{"compound": "Se2 Th1", "space_group": "P-3m1, No. 164", "method": "r2SCAN+rVV10", "theoretical band gap [eV]": 2.66}
{"compound": "Be1 Mg3 S4", "space_group": "I-42m, No. 121", "method": "hybrid DFT (HSE06)", "theoretical least direct gap [eV]": 4.51, "density [g/cm³]": 2.14, "energy above competing phases [meV/atom]": 57}
{"compound": "Ni2Pt3Ag2", "space_group": "I4/mmm", "method": "DFT (r2SCAN)", "remark": "the magnetic order is undecided", "largest atomic moment [μB]": 1.03, "magnetisation [T]": 0.00, "size of the spin polarisation at Fermi level [%]": 0.00, "lead of parallel spins over the best other order [meV per magnetic atom]": -2}
{"compound": "Ge2 Li1 N2 Na1", "space_group": "P6_3/mmc, No. 194", "method": "r2SCAN+rVV10", "density [g/cm³]": 4.32, "energy above competing phases [meV/atom]": 129, "cohesive energy [eV/atom]": 3.72}
{"compound": "Sc2Nb2F13", "space_group": "P-1", "method": "DFT (r2SCAN)", "volume [Å³/atom]": 13.9}
{"compound": "Hf1 Zn1", "space_group": "Pm-3m, No. 221", "method": "r2SCAN, harmonic", "lowest optical phonon at Γ (negative if imaginary) by r2SCAN [cm⁻¹]": 168, "highest phonon at Γ without the LO shift by r2SCAN [cm⁻¹]": 168, "lowest phonon among the waves that double the cell (negative if imaginary) by r2SCAN [cm⁻¹]": 67, "most imaginary phonon (negative, or 0 if there is none) by r2SCAN [cm⁻¹]": 0, "top of the phonon spectrum by r2SCAN [cm⁻¹]": 218, "mean phonon frequency by r2SCAN [cm⁻¹]": 134}
{"compound": "C7 Pt2 Ta8 (001)", "space_group": "P4/mmm, No. 123", "method": "DFT (r2SCAN)", "adsorption energy of F by r2SCAN [eV]": -1.58}
{"compound": "I1 Pb1 Sb1 Se1 Te1", "space_group": "P321, No. 150", "method": "r2SCAN+rVV10", "volume [Å³/atom]": 34.7}
{"compound": "O9 Pt1 Sr3 Ti2", "space_group": "C2/m, No. 12", "method": "hybrid DFT (HSE06)", "theoretical least direct gap [eV]": 3.43}
{"compound": "Ca5 Mg4 N6", "space_group": "C2/m, No. 12", "method": "hybrid DFT (HSE06)", "theoretical least direct gap [eV]": 2.87}
{"compound": "HgGaO2", "space_group": "P-1", "method": "DFT (r2SCAN)", "magnetic moment [μB/atom]": 0.00}
{"compound": "CsRb3InHf2ZrSbO12", "space_group": "P1", "method": "DFT (PBEsol)", "formation energy [eV/atom]": -2.38}